DFT results

[scalar-relativistic r2SCAN] single gas-phase pair of neutral Mo and Xe atoms, lowest-energy electronic state found: energy of the next electron configuration found above the lowest (0.6 Å apart) = 0.24 eV, energy of the next electron configuration found above the lowest (0.7 Å apart) = 0.02 eV, energy of the next electron configuration found above the lowest (0.9 Å apart) = 0.49 eV, energy of the next electron configuration found above the lowest (1 Å apart) = 0.34 eV, energy of the next electron configuration found above the lowest (1.1 Å apart) = 0.01 eV, energy of the next electron configuration found above the lowest (1.2 Å apart) = 0.86 eV
[scalar-relativistic r2SCAN] single gas-phase pair of neutral N and Kr atoms, lowest-energy electronic state found: energy of the next electron configuration found above the lowest (0.2 Å apart) = 0.62 eV, energy of the next electron configuration found above the lowest (0.25 Å apart) = 0.66 eV, energy of the next electron configuration found above the lowest (0.3 Å apart) = 0.01 eV, energy of the next electron configuration found above the lowest (0.35 Å apart) = 0.17 eV, energy of the next electron configuration found above the lowest (0.4 Å apart) = 0.74 eV, energy of the next electron configuration found above the lowest (1.8 Å apart) = 0.80 eV
[scalar-relativistic r2SCAN] an isolated pair of neutral Zn and Te atoms, lowest electronic state found: energy of the next electron configuration found above the lowest (2.4 Å apart) = 0.13 eV
[scalar-relativistic r2SCAN] single gas-phase pair of neutral C and Cu atoms, lowest-energy electronic state found: energy of the next electron configuration found above the lowest (0.45 Å apart) = 0.03 eV, energy of the next electron configuration found above the lowest (1.1 Å apart) = 0.86 eV, energy of the next electron configuration found above the lowest (1.2 Å apart) = 0.64 eV, energy of the next electron configuration found above the lowest (1.3 Å apart) = 0.44 eV, energy of the next electron configuration found above the lowest (1.4 Å apart) = 0.29 eV, energy of the next electron configuration found above the lowest (1.5 Å apart) = 0.17 eV
[scalar-relativistic r2SCAN] an isolated pair of neutral N and Hf atoms, lowest electronic state found: energy of the next electron configuration found above the lowest (0.8 Å apart) = 0.14 eV, energy of the next electron configuration found above the lowest (0.9 Å apart) = 0.12 eV, energy of the next electron configuration found above the lowest (1 Å apart) = 0.48 eV, energy of the next electron configuration found above the lowest (1.1 Å apart) = 0.95 eV
[scalar-relativistic r2SCAN] single gas-phase pair of neutral Si and Zn atoms, lowest-energy electronic state found: energy of the next electron configuration found above the lowest (0.2 Å apart) = 0.38 eV, energy of the next electron configuration found above the lowest (0.7 Å apart) = 0.02 eV, energy of the next electron configuration found above the lowest (0.8 Å apart) = 0.64 eV, energy of the next electron configuration found above the lowest (0.9 Å apart) = 0.50 eV, energy of the next electron configuration found above the lowest (1 Å apart) = 0.09 eV, energy of the next electron configuration found above the lowest (1.1 Å apart) = 0.26 eV
[scalar-relativistic r2SCAN] system of two uncharged F atoms in free space, lowest-energy electronic state found: energy of the next electron configuration found above the lowest (0.2 Å apart) = 0.91 eV, energy of the next electron configuration found above the lowest (0.25 Å apart) = 0.48 eV, energy of the next electron configuration found above the lowest (0.3 Å apart) = 0.53 eV, energy of the next electron configuration found above the lowest (0.4 Å apart) = 0.73 eV, energy of the next electron configuration found above the lowest (0.45 Å apart) = 0.44 eV, energy of the next electron configuration found above the lowest (0.5 Å apart) = 0.77 eV
[scalar-relativistic r2SCAN] single gas-phase pair of neutral Y and Os atoms, lowest-energy electronic state found: energy of the next electron configuration found above the lowest (1.8 Å apart) = 0.60 eV, energy of the next electron configuration found above the lowest (2 Å apart) = 0.68 eV
[scalar-relativistic r2SCAN] single gas-phase pair of neutral Be and La atoms, lowest-energy electronic state found: energy of the next electron configuration found above the lowest (0.4 Å apart) = 0.52 eV, energy of the next electron configuration found above the lowest (0.45 Å apart) = 0.34 eV, energy of the next electron configuration found above the lowest (0.5 Å apart) = 0.03 eV, energy of the next electron configuration found above the lowest (0.6 Å apart) = 0.67 eV, energy of the next electron configuration found above the lowest (0.9 Å apart) = 0.95 eV, energy of the next electron configuration found above the lowest (1 Å apart) = 0.67 eV
[scalar-relativistic r2SCAN] an isolated pair of neutral Cr and Zn atoms, lowest electronic state found: energy of the next electron configuration found above the lowest (1.1 Å apart) = 0.01 eV, energy of the next electron configuration found above the lowest (1.2 Å apart) = 0.19 eV, energy of the next electron configuration found above the lowest (1.3 Å apart) = 0.10 eV, energy of the next electron configuration found above the lowest (1.4 Å apart) = 0.12 eV, energy of the next electron configuration found above the lowest (1.5 Å apart) = 0.38 eV, energy of the next electron configuration found above the lowest (1.6 Å apart) = 0.61 eV
[scalar-relativistic r2SCAN] single gas-phase pair of neutral N and Ga atoms, lowest-energy electronic state found: energy of the next electron configuration found above the lowest (1.3 Å apart) = 0.99 eV, energy of the next electron configuration found above the lowest (1.4 Å apart) = 0.29 eV, energy of the next electron configuration found above the lowest (1.5 Å apart) = 0.27 eV, energy of the next electron configuration found above the lowest (1.6 Å apart) = 0.74 eV
[scalar-relativistic r2SCAN] single gas-phase pair of neutral Ni and Cd atoms, lowest-energy electronic state found: energy of the next electron configuration found above the lowest (2 Å apart) = 0.20 eV, energy of the next electron configuration found above the lowest (2.2 Å apart) = 0.20 eV, energy of the next electron configuration found above the lowest (2.4 Å apart) = 0.17 eV
[scalar-relativistic r2SCAN] single gas-phase pair of neutral Si and Rb atoms, lowest-energy electronic state found: energy of the next electron configuration found above the lowest (0.25 Å apart) = 0.45 eV, energy of the next electron configuration found above the lowest (0.3 Å apart) = 0.48 eV, energy of the next electron configuration found above the lowest (0.4 Å apart) = 0.95 eV, energy of the next electron configuration found above the lowest (0.45 Å apart) = 0.34 eV, energy of the next electron configuration found above the lowest (0.5 Å apart) = 0.45 eV, energy of the next electron configuration found above the lowest (0.6 Å apart) = 0.18 eV
[scalar-relativistic r2SCAN] single gas-phase pair of neutral P and Ba atoms, lowest-energy electronic state found: energy of the next electron configuration found above the lowest (0.25 Å apart) = 0.66 eV, energy of the next electron configuration found above the lowest (0.3 Å apart) = 0.94 eV, energy of the next electron configuration found above the lowest (0.35 Å apart) = 0.14 eV, energy of the next electron configuration found above the lowest (0.4 Å apart) = 0.42 eV, energy of the next electron configuration found above the lowest (0.45 Å apart) = 0.08 eV, energy of the next electron configuration found above the lowest (0.6 Å apart) = 0.34 eV
[scalar-relativistic r2SCAN] single gas-phase pair of neutral Sn and Hg atoms, lowest-energy electronic state found: energy of the next electron configuration found above the lowest (0.4 Å apart) = 0.05 eV, energy of the next electron configuration found above the lowest (0.6 Å apart) = 0.41 eV, energy of the next electron configuration found above the lowest (1.2 Å apart) = 0.88 eV, energy of the next electron configuration found above the lowest (1.3 Å apart) = 0.49 eV, energy of the next electron configuration found above the lowest (1.8 Å apart) = 0.96 eV, energy of the next electron configuration found above the lowest (2 Å apart) = 0.95 eV
[scalar-relativistic r2SCAN] single gas-phase pair of neutral Te and W atoms, lowest-energy electronic state found: energy of the next electron configuration found above the lowest (2 Å apart) = 0.10 eV, energy of the next electron configuration found above the lowest (2.2 Å apart) = 0.36 eV, energy of the next electron configuration found above the lowest (2.4 Å apart) = 0.63 eV
[scalar-relativistic r2SCAN] single gas-phase pair of neutral Si and Cd atoms, lowest-energy electronic state found: energy of the next electron configuration found above the lowest (0.8 Å apart) = 0.71 eV, energy of the next electron configuration found above the lowest (0.9 Å apart) = 0.64 eV, energy of the next electron configuration found above the lowest (1 Å apart) = 0.05 eV, energy of the next electron configuration found above the lowest (1.1 Å apart) = 0.47 eV, energy of the next electron configuration found above the lowest (1.2 Å apart) = 0.77 eV, energy of the next electron configuration found above the lowest (1.3 Å apart) = 1 eV
[scalar-relativistic r2SCAN] single gas-phase pair of neutral Nb and Sn atoms, lowest-energy electronic state found: energy of the next electron configuration found above the lowest (1.4 Å apart) = 0.89 eV, energy of the next electron configuration found above the lowest (2 Å apart) = 0.65 eV, energy of the next electron configuration found above the lowest (2.2 Å apart) = 0.34 eV, energy of the next electron configuration found above the lowest (2.4 Å apart) = 0.07 eV
[scalar-relativistic r2SCAN] an isolated pair of neutral Fe and Cs atoms, lowest electronic state found: energy of the next electron configuration found above the lowest (2.6 Å apart) = 0.12 eV
[scalar-relativistic r2SCAN] single gas-phase pair of neutral He and Sn atoms, lowest-energy electronic state found: energy of the next electron configuration found above the lowest (2.6 Å apart) = 0.35 eV
[scalar-relativistic r2SCAN] an isolated pair of neutral B and Mg atoms, lowest electronic state found: energy of the next electron configuration found above the lowest (1.2 Å apart) = 0.88 eV, energy of the next electron configuration found above the lowest (1.8 Å apart) = 0.39 eV, energy of the next electron configuration found above the lowest (2 Å apart) = 0.10 eV, energy of the next electron configuration found above the lowest (2.2 Å apart) = 0.48 eV
[scalar-relativistic r2SCAN] an isolated pair of neutral Ni and Ta atoms, lowest electronic state found: energy of the next electron configuration found above the lowest (1 Å apart) = 0.39 eV, energy of the next electron configuration found above the lowest (1.1 Å apart) = 0.01 eV, energy of the next electron configuration found above the lowest (1.2 Å apart) = 0.10 eV, energy of the next electron configuration found above the lowest (1.3 Å apart) = 0.01 eV, energy of the next electron configuration found above the lowest (1.4 Å apart) = 0.13 eV, energy of the next electron configuration found above the lowest (1.5 Å apart) = 0.18 eV
[scalar-relativistic r2SCAN] an isolated pair of neutral Cu and La atoms, lowest electronic state found: energy of the next electron configuration found above the lowest (0.9 Å apart) = 0.75 eV, energy of the next electron configuration found above the lowest (1.3 Å apart) = 0.98 eV, energy of the next electron configuration found above the lowest (1.4 Å apart) = 0.89 eV, energy of the next electron configuration found above the lowest (1.5 Å apart) = 0.75 eV, energy of the next electron configuration found above the lowest (1.6 Å apart) = 0.62 eV, energy of the next electron configuration found above the lowest (1.8 Å apart) = 0.37 eV
[scalar-relativistic r2SCAN] an isolated pair of neutral V and Zn atoms, lowest electronic state found: energy of the next electron configuration found above the lowest (0.3 Å apart) = 0.87 eV, energy of the next electron configuration found above the lowest (0.45 Å apart) = 0.59 eV, energy of the next electron configuration found above the lowest (0.5 Å apart) = 0.27 eV, energy of the next electron configuration found above the lowest (0.6 Å apart) = 0.20 eV, energy of the next electron configuration found above the lowest (0.8 Å apart) = 0.43 eV, energy of the next electron configuration found above the lowest (0.9 Å apart) = 0.43 eV
[scalar-relativistic r2SCAN] single gas-phase pair of neutral Rh and Tl atoms, lowest-energy electronic state found: energy of the next electron configuration found above the lowest (2.2 Å apart) = 0.09 eV, energy of the next electron configuration found above the lowest (2.4 Å apart) = 0.23 eV
[scalar-relativistic r2SCAN] single gas-phase pair of neutral Fe and Se atoms, lowest-energy electronic state found: energy of the next electron configuration found above the lowest (1.3 Å apart) = 0.02 eV, energy of the next electron configuration found above the lowest (1.4 Å apart) = 0.02 eV, energy of the next electron configuration found above the lowest (1.5 Å apart) = 0.07 eV, energy of the next electron configuration found above the lowest (1.8 Å apart) = 0.08 eV, energy of the next electron configuration found above the lowest (2 Å apart) = 0.05 eV
[scalar-relativistic r2SCAN] single gas-phase pair of neutral Sc and Ga atoms, lowest-energy electronic state found: energy of the next electron configuration found above the lowest (0.2 Å apart) = 0.14 eV, energy of the next electron configuration found above the lowest (0.25 Å apart) = 0.28 eV, energy of the next electron configuration found above the lowest (0.3 Å apart) = 0.24 eV, energy of the next electron configuration found above the lowest (0.35 Å apart) = 0.88 eV, energy of the next electron configuration found above the lowest (0.4 Å apart) = 0.93 eV, energy of the next electron configuration found above the lowest (0.45 Å apart) = 0.04 eV
[scalar-relativistic r2SCAN] single gas-phase pair of neutral S and Bi atoms, lowest-energy electronic state found: energy of the next electron configuration found above the lowest (0.3 Å apart) = 0.41 eV, energy of the next electron configuration found above the lowest (0.35 Å apart) = 0.94 eV, energy of the next electron configuration found above the lowest (0.4 Å apart) = 0.64 eV, energy of the next electron configuration found above the lowest (0.45 Å apart) = 0.33 eV, energy of the next electron configuration found above the lowest (0.5 Å apart) = 0.82 eV, energy of the next electron configuration found above the lowest (0.6 Å apart) = 0.11 eV
[scalar-relativistic r2SCAN] single gas-phase pair of neutral K and Os atoms, lowest-energy electronic state found: energy of the next electron configuration found above the lowest (0.9 Å apart) = 0.78 eV, energy of the next electron configuration found above the lowest (1.3 Å apart) = 0.55 eV, energy of the next electron configuration found above the lowest (1.4 Å apart) = 0.11 eV, energy of the next electron configuration found above the lowest (1.5 Å apart) = 0.59 eV, energy of the next electron configuration found above the lowest (1.8 Å apart) = 0.64 eV, energy of the next electron configuration found above the lowest (2 Å apart) = 0.22 eV
[scalar-relativistic r2SCAN] single gas-phase pair of neutral Cl and Rb atoms, lowest-energy electronic state found: energy of the next electron configuration found above the lowest (1.1 Å apart) = 0.73 eV, energy of the next electron configuration found above the lowest (1.2 Å apart) = 0.05 eV, energy of the next electron configuration found above the lowest (1.3 Å apart) = 0.43 eV, energy of the next electron configuration found above the lowest (1.6 Å apart) = 0.81 eV
[scalar-relativistic r2SCAN] single gas-phase pair of neutral Se and Pd atoms, lowest-energy electronic state found: energy of the next electron configuration found above the lowest (0.3 Å apart) = 0.93 eV, energy of the next electron configuration found above the lowest (0.4 Å apart) = 0.04 eV, energy of the next electron configuration found above the lowest (1 Å apart) = 0.09 eV, energy of the next electron configuration found above the lowest (1.1 Å apart) = 0.27 eV, energy of the next electron configuration found above the lowest (1.2 Å apart) = 0.29 eV, energy of the next electron configuration found above the lowest (1.3 Å apart) = 0.66 eV
[scalar-relativistic r2SCAN] single gas-phase pair of neutral Fe and Ag atoms, lowest-energy electronic state found: energy of the next electron configuration found above the lowest (1.5 Å apart) = 0.27 eV, energy of the next electron configuration found above the lowest (1.6 Å apart) = 0.24 eV, energy of the next electron configuration found above the lowest (1.8 Å apart) = 0.07 eV, energy of the next electron configuration found above the lowest (2 Å apart) = 0.01 eV, energy of the next electron configuration found above the lowest (2.2 Å apart) = 0.03 eV